Calculated properties

Zr₆Ge₂N (P3̄1m, trigonal), +2% biaxial strain in the (11-20) plane; MS-B86bl; calculated E_g: 0.0 eV
L12-ordered Au₃Cu, -1% biaxial strain in the (111) plane; TM; calculated E_g: 0.0 eV [observed: unstrained Au3Cu (ordered L1_2, Pm-3m): band gap = 0 eV (metallic, no gap)]
KZnAs (P6₃/mmc, hexagonal), on the lattice of RbZnAs; hybrid DFT (HSE06); calculated E_g: 0.8 eV
Ca₂Sn₄BiSb₃ (Pm, monoclinic), at 4 GPa; DFT (r2SCAN); calculated E_g: 0.0 eV
Ba2Ag2ZnO2Te2 (I4/mmm), on the lattice of Ba2Ag2ZnO2Se2; r2SCAN+D3(BJ); calculated E_g: 0.9 eV
CuNiAl₁₂ (R3̄, rhombohedral), -1% uniaxial strain along [11-20]; DFT (PBEsol); calculated E_g: 0.0 eV
Y8AsP3Sb4 (I4/mmm); WC; calculated E_g: 0.0 eV
CaMoF₆ (Fm3̄m, cubic); DFT (r2SCAN); calculated E_g: 0.0 eV
C₂HgN₂Se₂ (P2₁/c, monoclinic), -3% uniaxial strain along [010]; HSEsol; calculated E_g: 3.1 eV
C₁₂Cl₈N₄O₂ (C2/m, monoclinic); HSE06+D3(BJ); calculated E_g: 2.0 eV
ordered SnS₁.₂₅Se₀.₅Te₀.₂₅ (P3m1, trigonal), -1.5% uniaxial strain along [11-20]; SOGGA; calculated E_g: 0.0 eV
Fe2Mo (P63/mmc), +0.75% biaxial strain in the (11-20) plane; vdW-DF2 (remark: doubtful); calculated E_g: 0.0 eV